Calculated properties

formula	case	functional	remark	result
wurtzite GaN with hafnium substituted on 18.8% of cation sites and a compensating cation-vacancy concentration of 6.25% of cation sites	zero pressure, one Ga₃₆Hf₉N₄₈ SQS	r2SCAN+rVV10	-	Bader charge of Ga (average) 1.66 e; Bader charge of Hf (average) 2.36 e; Bader charge of N (average) -1.69 e
ion-pair production in the gas phase (e + CFCl → CF⁺ + Cl⁻ + e)	-	CCSD(T)//ωB97X-D3(BJ)	not checked against measurements	thermodynamic threshold energy at 0 K 8.92 eV
native-oxide model for ruthenium consisting of a disordered RuO₂ layer on Ru(0001) with 3.8 OH per square nanometre	reaction O-H* + Ru(tmm)(CO)3 → O-Ru(CO)3(tmm·H)* (Ru(tmm)(CO)3 = tricarbonyl(trimethylenemethane)ruthenium), 1.57 nm² supercell, gas pressure 10 Pa	transition-state theory on r2SCAN+rVV10	this method missed its lab check on sticking probabilities; a lower path may exist; one patch of a glass that a learned potential made	log10 kr (reverse reaction, kr in s⁻¹) at 250 °C 1.3
amorphous InGaZnO4 (cooled at 3 K/ps)	In atom (bonded to 6 O; 2.82 Å from the defect) at interstitial H (charge -1; as a hydroxyl; nearest metals Zn at 2.3 Å, Ga at 2.3 Å, In at 2.5 Å, Ga at 2.8 Å and In at 2.8 Å)	r²SCAN	not checked against measurements; a learned potential made the glass; it may ionize in a larger cell; metals trap two of the electrons, and in HSE06 such forms are almost never as stable as charge +1; without the cell's charged background, about 0.2 eV higher per unit of positive charge; with the core hole its sign may differ	ΔEB(In 1s, initial state) with respect to the pristine-film In average -0.19 eV; initial-state In 1s core-level binding energy shift relative to the same atom in the defect-free structure -0.07 eV
Ni + Ag system (two neutral atoms in free space)	projectile: Ni, target: Ag at rest, energy: lab frame, scattering: classical, potential: repulsive part, state: lowest found	scalar-relativistic r2SCAN	not checked against measurements	Sn(E = 154 eV) 291 eV Å²; Sn(E = 463 eV) 549 eV Å²; Sn(E = 1544 eV) 1000 eV Å²; Sn(E = 4632 eV) 1640 eV Å²
TiO₂:Al (rutile, 2 Al_Ti + 1 V_O in 8 f.u.)	most stable configuration found, (100)-oriented film, +1% in-plane biaxial strain, P1 symmetry	r2SCAN+rVV10	not checked against measurements	avg. bond distance for Al 1.879 angstrom; minimum bond length around Al 1.786 angstrom; effective co-ordination number of aluminum 5.4; maximum Al displacement from the ideal position 0.29 angstrom; avg. bond distance for Ti 1.931 angstrom; minimum bond length around Ti 1.755 angstrom
gaseous MoO(NH2)2	name: diamidooxomolybdenum	binary-encounter-Bethe (BEB) theory on Hartree-Fock orbitals with an ωB97M-V threshold	not checked against measurements; Hartree-Fock's electronic state may differ from DFT's; a ground state's spin is unsure	total electron-impact ionization cross section at 50 eV 10.5 Å²; total electron-impact ionization cross section at 70 eV 11.3 Å²; total electron-impact ionization cross section at 100 eV 11.2 Å²; total electron-impact ionization cross section at 200 eV 9.18 Å²; total electron-impact ionization cross section at 500 eV 5.55 Å²; total electron-impact ionization cross section at 1000 eV 3.40 Å²
isolated H adatom on Rh(111)	-	r2SCAN+rVV10	not checked against measurements; the slab's magnetism may be an artefact	adatom adsorption energy E_ads (gas-phase atom as zero, negative if bound) -2.954 eV
electron-attachment-induced NH₂ loss from gas-phase TeBr(NH₂) giving TeBr⁻	-	B2GP-PLYP-D3(BJ)//ωB97X-D3(BJ)	not checked against measurements	thermodynamic threshold energy at 0 K -0.03 eV
a Ga dangling bond (backed by three N) near the interface of Si3N4 on the polar faces of GaN	0.6 Å into the GaN from interface 1, the Ga face, (0001), of GaN against Si3N4, total charge 0, reaction: Ga-H + HF → Ga-F + H2	HISS	one path at one site in one model; not checked against measurements	ΔETS relative to a lone neutral passivated DB and HF gas 1.82 eV; FS energy vs. lone neutral passivated center and HF(g) 0.85 eV; energy of the separated products relative to the separated reactants -1.31 eV
OH-terminated m-HfO₂(-111) (terminal OH: 2.3 nm⁻², bridging OH: 2.3 nm⁻²)	O atom (in C3H9HfNO; bonded to H and Hf, and to Hf of the surface) of the adsorbed product of the step (O)2Hf(NEtMe)2* + H2O → (O)2Hf(NEtMe)(OH)* + HNEtMe (earlier: Hf(NEtMe)4 binds at O-H and loses NEtMe as HNEtMe, then the grafted group loses NEtMe as HNEtMe to another O-H), at a coverage of 0.76/nm²	PBEsol ΔSCF on r2SCAN+rVV10 geometries	not checked against measurements; the product may have lower forms	O 1s XPS peak shift in binding energy, referenced to O with 2 bonded H neighbours in H₂O vapour -3.27 eV
one Ca atom on free-standing graphene with a four-atom hole (one C and its three neighbours)	where it lands	r2SCAN+rVV10	this method missed its lab check	d⊥ from the sheet mid-plane 1.18 angstrom